DFT results

| formula | space group | system | method | result |
|---|---|---|---|---|
| Zr4AuGa | I422 | - | WC | density of states within about 0.4 eV of the Fermi energy 1.199 states/eV per atom |
| TaCr₂S₆ (tantalum chromium sulfide) | C2/m | - | rVV10 | density of states within about 0.4 eV of the Fermi energy 0.504 states/eV per atom; spin polarization ratio near the Fermi energy 69.79 %; shear modulus (VRH average) 26.93 GPa; polycrystalline Young's modulus (Hill) 67.36 GPa; ω_max(Γ) of the simulation cell 352.9 1/cm; maximum site-projected spin moment 2.453 Bohr magnetons |
| ordered Ba₀.₅Sr₀.₅MgSi₀.₇₅Ge₀.₂₅ | I4mm | - | DFT-HSE06 | density of states within about 0.4 eV of the Fermi energy 0.070 states/eV per atom; BaSrMg₂Si₂–BaSrMg₂Ge₂ mixing energy (P4mm endmembers as reference) -0.335 meV atom⁻¹ |
| intermetallic YLuCo₂ | Pm | - | DFT-PBEsol | density of states within about 0.4 eV of the Fermi energy 1.116 states/eV per atom; ω_max(Γ) of the simulation cell 272.3 1/cm; YCo–LuCo mixing energy (Cmcm endmembers as reference) 2.664 meV atom⁻¹ |
| intermetallic Rh₅Zn | P4/mmm | - | DFT-PBEsol | density of states within about 0.4 eV of the Fermi energy 1.212 states/eV per atom |
| intermetallic W₂Al | I4/mcm | - | DFT (LDA) | density of states within about 0.4 eV of the Fermi energy 0.690 states/eV per atom |
| intermetallic Sr₆Mg₃Zn₂Cu | Cmmm | - | DFT-r2SCAN | density of states within about 0.4 eV of the Fermi energy 0.776 states/eV per atom; ω_max(Γ) of the simulation cell 166.8 1/cm; Sr₂MgZn–Sr₂MgCu mixing energy (P4/mmm endmembers as reference) 2.609 meV atom⁻¹ |
| ordered Hf₂.₅Zr₀.₅Rh₂Cu | I4/mmm | - | DFT (LDA) | density of states within about 0.4 eV of the Fermi energy 0.797 states/eV per atom |
| intermetallic HfTi₂Ir₉ | P3̄m1 | - | DFT-PBEsol | density of states within about 0.4 eV of the Fermi energy 0.696 states/eV per atom; shear modulus (VRH average) 173.6 GPa; polycrystalline Young's modulus (Hill) 441.4 GPa; ω_max(Γ) of the simulation cell 259.1 1/cm; TiIr₃–HfIr₃ mixing energy (Pm3̄m endmembers as reference) 9.745 meV atom⁻¹; Poisson's ratio νH in the Hill approximation 0.272 |
| TiGe₃Te₈ | P2 | - | optB86b-vdW | density of states within about 0.4 eV of the Fermi energy 0.495 states/eV per atom |
| intermetallic Zr₂ZnIn | P4/mmm | - | rev-vdW-DF2 | density of states within about 0.4 eV of the Fermi energy 0.829 states/eV per atom |
| intermetallic Sc₃Hf₂AlRh₆ | Immm | -2.4% biaxial strain in the (010) plane | DFT-HSE06 | density of states within about 0.4 eV of the Fermi energy 0.355 states/eV per atom; energy relative to the unstrained structure -0.920 meV atom⁻¹; mean in-plane stress σ∥ (positive = tensile) 0.525 GPa |
| AuGeSb | P3m1 | - | DFT-r2SCAN | density of states within about 0.4 eV of the Fermi energy 0.440 states/eV per atom; ω_max(Γ) of the simulation cell 141.3 1/cm |
| intermetallic AuAg | C2/m | - | DFT-PBEsol | density of states within about 0.4 eV of the Fermi energy 0.258 states/eV per atom; ω_max(Γ) of the simulation cell 164.7 1/cm |
| MoNb₅N₆ (molybdenum niobium nitride) | P6̄2m | - | HSEsol | density of states within about 0.4 eV of the Fermi energy 0.134 states/eV per atom |
| Y₅AlSb₆ (yttrium aluminum antimonide) | R3 | - | DFT-PBEsol | density of states within about 0.4 eV of the Fermi energy 0.217 states/eV per atom |